## a 4-atom Zn cluster on monolayer 1T-SnS2, lowest form found, unreacted with the surface
HSE06+D3(BJ)//r2SCAN+rVV10 results
remark: the same calculation in r2SCAN+rVV10 missed its lab check; the flat form isn't level
per-atom atomisation energy of the adsorbed cluster into gas-phase atoms, leaving the clean slab: 0.84 eV
binding energy relative to separate adsorbed clusters of 2 and 2 atoms (positive if bound): 0.17 eV

## 2-atom tin cluster supported on the bare (101̄0) surface of wurtzite ZnO, lowest form found, unreacted with the surface
HSE06+D3(BJ)//r2SCAN+rVV10 results
remark: the same calculation in r2SCAN+rVV10 missed its lab check
per-atom atomisation energy of the adsorbed cluster into gas-phase atoms, leaving the clean slab: 2.89 eV

## Sn_5 on unpassivated Ge(100) p(2×2) (buckled-dimer reconstruction), lowest form found, unreacted with the surface
PBEsol results
remark: the same calculation in r2SCAN+rVV10 missed its lab check; the program warned about an electronic state; the flat form isn't level
per-atom atomisation energy of the adsorbed cluster into gas-phase atoms, leaving the clean slab: 3.65 eV

## Mn_6/1T-PtSe₂ (monolayer), lowest form found, unreacted with the surface
HSE06+D3(BJ)//r2SCAN+rVV10 results
remark: the same calculation in r2SCAN+rVV10 missed its lab check; rests on an intact structure that is metastable against reacting with the surface; the program warned about an electronic state
per-atom atomisation energy of the adsorbed cluster into gas-phase atoms, leaving the clean slab: 1.87 eV
binding energy relative to separate adsorbed clusters of 4 and 2 atoms (positive if bound): 0.77 eV

## Sn_5 on clean TiC(100), lowest form found, unreacted with the surface
PBEsol results
remark: the same calculation in r2SCAN+rVV10 missed its lab check; a larger cell may hold a lower, longer shape; the program warned about an electronic state
per-atom atomisation energy of the adsorbed cluster into gas-phase atoms, leaving the clean slab: 3.99 eV

## Pt_2 on clean RuAl(110), lowest form found, unreacted with the surface
PBEsol results
remark: the same calculation in r2SCAN+rVV10 missed its lab check; the program warned about an electronic state
per-atom atomisation energy of the adsorbed cluster into gas-phase atoms, leaving the clean slab: 6.12 eV

## Sn_3 on F-terminated TiN(111), F filling every site of the next N layer, lowest form found, unreacted with the surface
PBEsol results
remark: the same calculation in r2SCAN+rVV10 missed its lab check; the program warned about an electronic state; an idealized termination
per-atom atomisation energy of the adsorbed cluster into gas-phase atoms, leaving the clean slab: 2.07 eV

## Sb_4 on unpassivated Si(100) p(2×2) (buckled-dimer reconstruction), lowest form found, unreacted with the surface
PBEsol results
remark: the same calculation in r2SCAN+rVV10 missed its lab check
per-atom atomisation energy of the adsorbed cluster into gas-phase atoms, leaving the clean slab: 3.75 eV
binding energy relative to separate adsorbed clusters of 2 and 2 atoms (positive if bound): -0.78 eV

## cluster of 5 platinum atoms on hydroxylated monoclinic HfO₂(1̄11) with 2.3 terminal OH per nm² and 2.3 bridging OH per nm², lowest form found, unreacted with the surface
rev-vdW-DF2 results
remark: the same calculation in r2SCAN+rVV10 missed its lab check; the program warned about an electronic state; the flat form isn't level
per-atom atomisation energy of the adsorbed cluster into gas-phase atoms, leaving the clean slab: 4.19 eV

## Pd_3 cluster adsorbed on a freestanding MoS₂ monolayer with a top-side S vacancy concentration of 1/16, lowest form found, unreacted with the surface
r2SCAN+rVV10 results
remark: this method missed its lab check; the flat form isn't level
per-atom atomisation energy of the adsorbed cluster into gas-phase atoms, leaving the clean slab: 3.41 eV